{"formula": "Na4AgCl5", "sg": "C2/m", "case": "Te substituting for Cl (site 3 of 3), 1 in 15", "xc": "r2SCAN+D4", "total magnetic moment per cell [μ_B]": 1, "largest atomic spin magnetic moment [μ_B]": 0.278}